First-principles data

Rb<sub>2</sub>PbBr<sub>4</sub> (Pbam, #55)
functional: r²SCAN shifted to the HSE06 gap + spin-orbit coupling
optical absorption edge at 1 μm⁻¹ (direct transitions only): 3.49 eV
calculated blueshift of the absorption onset from the bandgap: 0.34 eV
optical absorption edge at 10 μm⁻¹ (direct transitions only): 3.85 eV
direct absorption coefficient at 589 nm: 0.00 per μm
photovoltaic efficiency limit of a 0.5 μm film from direct optical transitions: 1.1 %